Simulation summary

GLLB-SC predicts that AuCl3 (#14) (under biaxial strain of +1% in the (001) plane) has a calculated direct band gap of 2.676 eV.
DSH predicts that NaP3O8 (#12) has a calculated direct band gap of 9.697 eV.
HSE12s gives Sr2Ca4SeTe5 (#12) (under uniaxial strain of +2% in the [010] direction, other dimensions fixed) a calculated direct band gap of 2.952 eV.
GW (G0W0@PBE) predicts that HBr phase III (Cmc21) (+1.2% biaxial strain in the (001) plane) has a calculated direct band gap of 7.217 eV.
HISS+SOC predicts that ScTaS4 (#10) (under biaxial strain of +2.4% in the (100) plane) has a calculated direct band gap of 1.346 eV.
HSE06 gives ordered ZrSe0.5Te0.25S1.25 (#8) a calculated direct band gap of 0.931 eV.
LDA predicts that Ca2LaTaO6 (#148) has a calculated direct band gap of 3.946 eV.
HSE06 predicts that ordered Ge0.5Si0.5O2 (#5) has a calculated direct band gap of 6.332 eV.
Experiment gives unstrained CdSe (P63mc) a band gap of 1.8 eV (0 K). DD-r²SCANH predicts that cadmoselite (CdSe) (uniaxial strain ε = -2.4% along [1-100]) has a calculated direct band gap of 1.854 eV.
GLLB-SC predicts that CdCN2 (R-3m) has a calculated direct band gap of 4.005 eV.
Measurements on unstrained WO3 (P21/c) find a smallest direct gap of 3.5 eV (direct optical gap, photoelectrochemical). DD-RSH-CAM predicts that hexagonal WO3 (P6/mmm) (+1% biaxial strain in the (11-20) plane) has a calculated direct band gap of 2.705 eV.
HSE06 predicts that LaScAl2O6 (P4/mmm) (at 6 GPa) has a calculated direct band gap of 4.141 eV.
evGW0@PBEsol gives ordered K2Na0.25Li0.75As (#44) (in the K8NaLi3P4 lattice) a calculated direct band gap of 1.088 eV.
As measured, unstrained SnO2 (rutile, P42/mnm) has a band gap of 3.6 eV (direct, low temperature). LDA (VWN) gives SnO2 (Fd-3m) (-3.6% uniaxial strain along [110]) a calculated direct band gap of 1.897 eV.
LDA predicts that CTe2 (#136) has a calculated direct band gap of 1.450 eV.
HSE06 gives MgTeMoO6 (#18) (under biaxial strain of +3% in the (001) plane) a calculated direct band gap of 4.316 eV.